Simulation summary

## As2Se3 in non-crystalline form, reaction As-As + HCl → As-Cl + H-As of one molecule with one As-As bond, at one 2.53 Å bond picked for a low product, with the attacked As bonded to 2 Se and 1 As, and the leaving As to 1 Se and 2 As at angles of 85° and 95° to the bond, with the molecule beside it, before it reacts
r2SCAN+rVV10 results
remark: a learned potential made the glass
q_Bader(attacked As): 0.38 e
QTAIM charge of the leaving As atom: 0.21 e
atoms-in-molecules (AIM) net charge of the molecule's chlorine: -0.41 e
Bader charge on the transferred H atom: 0.31 e